First-principles data

At the MACE-MPA-0 (machine-learned potential) level, WMnCo₂P₂ (Pmn2₁, No. 31) (+2% biaxial strain in the (100) plane) shows a volume per atom of 11.8 Å³ per atom.
According to GGA-PBE, ScP₂ (P6/mmm, No. 191) has a volume per atom of 16.8 Å³ per atom.